Simulation summary

Formula; Symmetry; Theory; Remark; Result
triclinic BiSb5WO12; No. 1; HSE06; doubtful: it includes the strain energy of another functional's geometry; E_mix (ref. Bi6WO12 and Sb6WO12, both R-3) -0.288 meV per atom
triclinic SnIn2Te5; No. 1; r²SCAN; doubtful; directional harmonic mean hole mass ⟨1/mh*⟩⁻¹ 0.456 m_0